Simulation summary

Q: What does r²SCAN+rVV10 give for barium gold nitride (Ba₆AuN₂) (No. 12)?
A: The net spin moment is 0.01 μB/atom.

Task: estimate the DFT (r2SCAN) result for the Sr-Zn-Al compound Sr₆ZnAl (No. 139).
Answer: net spin moment 0.00 μB/atom

Q: What does r²SCAN+U give for CuPd3O6 (P1)?
A: The net spin moment is 0.10 μB/atom.

Q: What does DFT (r2SCAN) give for La3NiSi2 (Pnma)?
A: The net spin moment is 0.00 μB/atom.

Task: estimate the DFT (r2SCAN) result for the Y-Pt-Ag compound Y₈PtAg₂ (No. 12).
Answer: net spin moment 0.00 μB/atom

Q: What does DFT (r2SCAN) give for Ca₅Ge₂P (No. 140)?
A: The net spin moment is 0.00 μB/atom.

Task: estimate the r²SCAN+rVV10 result for CuPdS4 (P-1).
Answer: net spin moment 0.00 μB/atom

Task: estimate the DFT (r2SCAN) result for Ga₂IrNi₂PtTi₂ (No. 6).
Answer: net spin moment 0.01 μB/atom

Task: estimate the r²SCAN+rVV10 result for Ba₄I₅Mn₂S₄ (No. 5).
Answer: net spin moment 0.07 μB/atom

Task: estimate the r²SCAN+rVV10 result for INPu (No. 129).
Answer: net spin moment 1.33 μB/atom

Task: estimate the r²SCAN+rVV10 result for Br₄Cl₃Rb₈ (No. 12).
Answer: net spin moment 0.00 μB/atom

Q: What does DFT (r2SCAN) give for plutonium zirconium fluoride (PuZr₂F₁₁) (No. 72)?
A: The net spin moment is 0.36 μB/atom.

Task: estimate the DFT (r2SCAN) result for FNPu (No. 129).
Answer: net spin moment 1.33 μB/atom

Task: estimate the DFT (r2SCAN) result for barium tin phosphide (Ba₆Sn₂P) (No. 14).
Answer: net spin moment 0.00 μB/atom

Task: estimate the r²SCAN+U result for actinium nickel iridium oxide (AcNiIrO₆) (No. 149).
Answer: net spin moment 0.00 μB/atom

Task: estimate the DFT (r2SCAN) result for the Ca-La-Pt compound Ca₃La₂Pt₂ (No. 12).
Answer: net spin moment 0.00 μB/atom